Calculated properties

At the HSE12s level, the (010) face of ZrIrGa2 (Cmcm) (t_film = 9.7 Å) shows a calculated band gap E_g of 0.00 eV. At the HISS level, the (11-20) surface of Ti2NbMoC4 (R-3m) (4.6 Å film) shows a calculated band gap E_g of 0.00 eV. According to r2SCAN meta-GGA, LaYCu4O8 (I-4) has a calculated band gap E_g of 0.00 eV. According to N12, the (11-20) face of V4C3 (R-3m) (t_film = 7.2 Å) has a calculated band gap E_g of 0.00 eV. According to HSE06 hybrid DFT, Ag7Al (I4/mmm) has a calculated band gap E_g of 0.00 eV. According to MS1, CaAsP2 (P-1) has a calculated band gap E_g of 0.42 eV. According to HSE06 hybrid DFT, the (010) face of ZnSnPSb (Cc) (t_film = 4.2 Å) has a calculated band gap E_g of 1.25 eV. According to r2SCAN meta-GGA, MgPt4Pd4 (I4/mmm) has a calculated band gap E_g of 0.00 eV. According to HISS, the (100) surface of SrPd2P4 (I4/mmm) (13.8 Å film) (remark: doubtful) has a calculated band gap E_g of 0.54 eV. According to HSE06 hybrid DFT, the (100) face of BaIrPtGa2 (P4/nmm) (t_film = 4.4 Å) has a calculated band gap E_g of 0.00 eV. According to HSE06 hybrid DFT, a (001) slab of Sc3Ga2N5 (film thickness ~8 Å, {110}-oriented with respect to the parent cubic axes, Sb in place of the outermost N) has a calculated band gap E_g of 0.00 eV. At the SOGGA level, the (101) face of Sc2Sb (P4/nmm) (t_film = 14.7 Å) shows a calculated band gap E_g of 0.00 eV. At the rev-vdW-DF2 level, the (11-20) face of BaCaAs2 (P-6m2) (t_film = 7.1 Å) (remark: doubtful: the cells may differ in a second way, such as a distortion that only some of them made, so their differences needn't come from the stated change) shows a calculated band gap E_g of 0.00 eV. At the HSE06 hybrid DFT level, Al3GaC3 (Pm) shows a calculated band gap E_g of 2.02 eV. At the DFT-LDA level, the (11-20) face of Li2Ba2PSb (P-6m2) (t_film = 4.7 Å) shows a calculated band gap E_g of 0.73 eV. According to DFT (PBEsol), the (11-20) face of NiAs-type MgTe (t_film = 10.5 Å) has a calculated band gap E_g of 1.14 eV. Experimentally, bulk MgTe (phase not stated) has a band gap of 3.49 eV.